r2SCAN run on Si (space group Ia-3), +3.6% uniaxial strain along [001] finished: density = 2.479 g/cm³, mean distance to the nearest neighbour = 2.326 Å, shortest distance from Si to its first shell of neighbours = 2.326 Å, longest distance from Si to its first shell of neighbours = 2.439 Å, mean transverse strain = -0.550 % [expt.: Si (Si-III (gamma), cubic, Ia-3): density 2.559 g/cm³ (metastable, after pressure release)]
r2SCAN run on Ni2Ru3La (space group P6/mmm, #191) finished: density = 9.697 g/cm³, mean distance to the nearest neighbour = 2.632 Å, lattice constant a = 5.145 Å, lattice constant c = 4.180 Å, mean distance from the Ru site to its 8 nearest neighbours = 2.568 Å
PBEsol run on Cs2LiSbCl6 (space group Fm-3m) finished: density = 3.591 g/cm³, mean distance to the nearest neighbour = 2.793 Å, lattice constant a = 10.39 Å, mean distance from the Sb site to its 6 nearest neighbours = 2.634 Å
r2SCAN run on Ga3InSbAs3 (space group P3m1, #156) finished: density = 5.410 g/cm³, mean distance to the nearest neighbour = 2.498 Å, lattice constant a = 4.158 Å, lattice constant c = 13.74 Å, mean distance from the Sb site to its 4 nearest neighbours = 2.651 Å
PBEsol run on Sr2Rh2Co (space group Immm) finished: density = 6.929 g/cm³, mean distance to the nearest neighbour = 2.724 Å, lattice constant a = 4.139 Å, lattice constant b = 5.381 Å, lattice constant c = 9.467 Å, mean distance from the Co site to its 4 nearest neighbours = 2.475 Å
r2SCAN run on Mo3Ga2 (space group P4/mbm) finished: density = 9.369 g/cm³, mean distance to the nearest neighbour = 2.525 Å, lattice constant a = 6.723 Å, lattice constant c = 3.351 Å, mean distance from the Ga site to its 9 nearest neighbours = 2.596 Å
r2SCAN run on FeNiHf2O6 (space group R3) finished: density = 8.282 g/cm³, mean distance to the nearest neighbour = 2.033 Å, lattice constant a = 5.310 Å, lattice constant c = 13.98 Å, mean distance from the Hf site to its 6 nearest neighbours = 2.088 Å
r2SCAN run on AlB2-type TiB2 (space group P6/mmm) finished: density = 4.519 g/cm³, mean distance to the nearest neighbour = 1.956 Å, lattice constant a = 3.025 Å, lattice constant c = 3.223 Å, mean distance from the Ti site to its 12 nearest neighbours = 2.376 Å [expt.: density 4.5 g/cm³ (whisker), a = 3.03, c = 3.21 Å (AlB2 type)]
PBEsol run on InCsAs (space group C2/m, #12) finished: density = 5.152 g/cm³, mean distance to the nearest neighbour = 2.977 Å, lattice constant a = 11.51 Å, lattice constant b = 4.422 Å, lattice constant c = 8.291 Å, β of the conventional cell = 99.66 °
r2SCAN run on Cd3Au2Y3 (space group P-62m, #189) finished: density = 8.618 g/cm³, mean distance to the nearest neighbour = 2.987 Å, lattice constant a = 7.731 Å, lattice constant c = 3.714 Å, mean distance from the Cd site to its 12 nearest neighbours = 3.308 Å
r2SCAN+rVV10 run on MoCu2Br6 (space group R-3, #148) finished: density = 5.084 g/cm³, mean distance to the nearest neighbour = 2.370 Å, lattice constant a = 6.565 Å, lattice constant c = 18.44 Å, mean distance from the Br site to its 2 nearest neighbours = 2.457 Å
r2SCAN run on Ru4Nb4CN3 (space group Pmm2, #25) finished: density = 9.542 g/cm³, mean distance to the nearest neighbour = 2.090 Å
r2SCAN run on Pd8PtLi3 (space group R-3m, #166) finished: density = 8.791 g/cm³, mean distance to the nearest neighbour = 2.689 Å, lattice constant a = 5.182 Å, lattice constant c = 26.01 Å, mean distance from the Li site to its first shell of neighbours = 3.192 Å
r2SCAN run on GeV5C5Sn (space group Pmm2, #25) finished: density = 5.123 g/cm³, mean distance to the nearest neighbour = 2.011 Å, lattice constant a = 3.276 Å, lattice constant b = 3.277 Å, lattice constant c = 15.28 Å, mean distance from the V site to its first shell of neighbours = 1.953 Å
r2SCAN+rVV10 run on MoHfPtS6 (space group P3m1, #156) finished: density = 6.192 g/cm³, mean distance to the nearest neighbour = 2.448 Å, lattice constant a = 3.483 Å, lattice constant c = 16.90 Å, mean distance from the Hf site to its 6 nearest neighbours = 2.507 Å
PBEsol run on Au12Mn3Sc (space group P4/mmm, #123) (remark: not the ground state) finished: density = 15.92 g/cm³, mean distance to the nearest neighbour = 2.854 Å, lattice constant a = 4.070 Å, lattice constant c = 16.20 Å, mean distance from the Au site to its 12 nearest neighbours = 2.874 Å
r2SCAN run on Cd2Cu2PAs (space group P-6m2) finished: density = 7.110 g/cm³, mean distance to the nearest neighbour = 2.537 Å, lattice constant a = 4.014 Å, lattice constant c = 7.663 Å, mean distance from the Cd site to its 12 nearest neighbours = 3.007 Å
r2SCAN run on Ca2AuP (space group Cmcm) finished: density = 4.806 g/cm³, mean distance to the nearest neighbour = 2.859 Å, lattice constant a = 4.080 Å, lattice constant b = 19.14 Å, lattice constant c = 5.452 Å, mean distance from the P site to its 6 nearest neighbours = 2.817 Å
r2SCAN run on Ir2Ti3Ta3 (space group R32, #155) finished: density = 13.72 g/cm³, mean distance to the nearest neighbour = 2.602 Å, lattice constant a = 7.148 Å, lattice constant c = 8.784 Å, mean distance from the Ta site to its 14 nearest neighbours = 2.942 Å
rev-vdW-DF2 run on Sn2WS5Se (space group P3m1, #156) finished: density = 5.617 g/cm³, mean distance to the nearest neighbour = 2.546 Å, lattice constant a = 3.568 Å, lattice constant c = 17.71 Å, mean distance from the W site to its 6 nearest neighbours = 2.535 Å
r2SCAN+D3(BJ) run on Zr2PtS6 (space group P-3m1) finished: density = 4.953 g/cm³, mean distance to the nearest neighbour = 2.503 Å, lattice constant a = 3.621 Å, lattice constant c = 16.83 Å, mean distance from the Zr site to its 6 nearest neighbours = 2.552 Å
r2SCAN run on NiCu8In5 (space group Amm2) finished: density = 9.063 g/cm³, mean distance to the nearest neighbour = 2.653 Å, lattice constant a = 3.676 Å, lattice constant b = 3.995 Å, lattice constant c = 28.47 Å, mean distance from the Cu site to its 12 nearest neighbours = 2.755 Å
PBEsol run on Ni5Te8 (space group C2/m) finished: density = 8.050 g/cm³, mean distance to the nearest neighbour = 2.579 Å, lattice constant a = 10.42 Å, lattice constant b = 7.726 Å, lattice constant c = 8.500 Å, β of the conventional cell = 127.6 °
PBEsol run on PbGeAs2 (space group I-42d, #122) finished: density = 7.054 g/cm³, mean distance to the nearest neighbour = 2.572 Å, lattice constant a = 7.041 Å, lattice constant c = 8.161 Å, mean distance from the Pb site to its 4 nearest neighbours = 2.983 Å